| Formula | Space group | Functional | Weighted hole mobility [cm²/(V s)] | Hole mobility in the basal plane, where the crystal is tetragonal, trigonal or hexagonal [cm²/(V s)] |
|---|---|---|---|---|
| CuAlTe2 | I-42d | PBEsol, with HSE06's band energies | 120 | 300 |